According to PBE, Ir4CdAlB4 [C2/m, no. 12] has a density of states N(E) averaged over approximately EF ± 0.2 eV of 0.239 states/eV per atom.

According to PBEsol, HfSiCSn [Pmm2, no. 25] (using the GeSiCSn cell parameters) has a density of states N(E) averaged over approximately EF ± 0.2 eV of 0.740 states/eV per atom and a Fermi velocity averaged over the Fermi surface of 3.147 10⁵ m/s.

According to PW91, ordered Ba0.5Ca0.5Sb2 [Pm, no. 6] (-3% (100) biaxial strain) has a density of states N(E) averaged over approximately EF ± 0.2 eV of 0.252 states/eV per atom.

According to WC, ordered Ta0.5Nb0.5B [R-3m, no. 166] has a density of states N(E) averaged over approximately EF ± 0.2 eV of 0.200 states/eV per atom and a Fermi velocity averaged over the Fermi surface of 5.969 10⁵ m/s.